We ran DFT (PBEsol) on a neutral interstitial Ne atom in La4BiAs2 (P21/m) (28-atom supercell, referenced to the pure elements) and found that its E_form is 1.29 eV.

When HfTi2S3Se3 (Cm) is calculated with rev-vdW-DF2, the density of electronic states g(E) within roughly 0.4 eV on either side of the Fermi level is 0.299 states/eV per atom.